Simulation summary

Crystal; Symmetry; Method; Electric field gradient V_zz at Au [×10²¹ V/m²]; Asymmetry parameter of the electric field gradient at Au
tetragonal SrAuAl; P4/nmm, tetragonal; r²SCAN; 2.51; 0.00